| Formula | Case | Theory | Remark | Result |
|---|---|---|---|---|
| amorphous organosilicate dielectric (SiCOH) averaging 0.67 methyl groups per silicon atom (simulated as Si₂₇C₁₈O₄₅H₅₄) | reaction Si-O + HCl → Si-Cl + H-O of one molecule with one Si-O bond, lowest value found among bonds of this type | r2SCAN+rVV10 | this method missed its lab check on reaction energies; the glass is a bond-switching model | energy of the product minus that of the free molecule plus the empty glass -0.25 eV |
| PH₃ on the Co/Si-terminated (110) surface of CoSi₂ | - | detailed balance with unit sticking on rev-vdW-DF2 | this method missed its lab check on binding energies | base-10 logarithm of the desorption rate constant in s⁻¹ at 200 °C 2.1; base-10 logarithm of the desorption rate constant in s⁻¹ at 300 °C 4.5; base-10 logarithm of the desorption rate constant in s⁻¹ at 400 °C 6.1 |